{"compound": "decomposition of surface-bound HCOOH to surface-bound COOH and H on Mo(321) with 9.0 coadsorbed CO per nm²", "system": "surface cell area 1.11 nm²", "method": "harmonic transition-state theory on RPBE//rev-vdW-DF2", "remark": "the layer has a lower arrangement that the search missed; the layer rearranges into a higher form than its reference, and a lower one may exist; the search may have missed a lower arrangement of the layer; any barrier to entering the layer is left out", "log₁₀ of the reaction probability per gas-surface collision at 300 °C, without blocking by the layer": -7.3}
{"compound": "reaction CH3CH(CH3)OH* → CH3C(CH3)OH* + H* on Ru(0001) precovered with 1.3 DMPD per nm²", "system": "1.59 nm² cell, dmpd: 2,4-dimethylpentadienyl", "method": "harmonic transition-state theory on RPBE//rev-vdW-DF2", "remark": "any barrier to entering the layer is left out; may be too fast, as any rise to the separated fragments isn't counted", "log₁₀ of the reaction probability per gas-surface collision at 300 °C, without blocking by the layer": -15.3}